TASK gives tetragonal LaAgF₄ (space group P4/mmm, #123) a calculated min. direct gap minus Eg (TASK mGGA) of 0.00 eV.

hybrid DFT (HSE06) predicts that monoclinic AlTeI (space group P2₁/c, #14) has a calculated smallest direct band-gap energy Eg,dir of 3.52 eV, a calculated band gap including spin-orbit coupling of 3.11 eV, a mass per unit volume of 3.89 g/cm3 and a formation energy ΔEcp relative to the most competing phases of -19 meV atom⁻¹.

RPA, on RPBE's structures predicts that the (110) surface of ZrPd8 (space group I4/mmm) has a ΔE_H* (RPA) of -0.41 eV, a ΔE_ads of CO at the RPA level of -1.23 eV and an E_ads(H) − E_ads(CO) (RPA) of 0.83 eV.

DFT (r2SCAN) gives tetragonal Ti₃PdZn₂ (110) (space group P4mm, #99) a surface energy of 1.68 J/m².

DFT (r2SCAN) predicts that Sc2IrO6 (space group P321) has a mass per unit volume of 5.97 g/cm3, a formation energy ΔEcp relative to the most competing phases of 25 meV atom⁻¹ and an atomization energy per atom of 6.02 eV per atom.

DFT (r2SCAN) predicts that B27 YCu has a shear modulus μ of 25 GPa and an elastic modulus (E) of 68 GPa.

revTPSS gives RbFe2P2 (space group I4/mmm) (remark: the magnetic order is undecided) a magnetic moment of 0.24 Bohr magnetons per atom.

r2SCAN+rVV10 gives KIn2Ga2 (space group I4/mmm) a shear modulus μ of 28 GPa and an elastic modulus (E) of 68 GPa.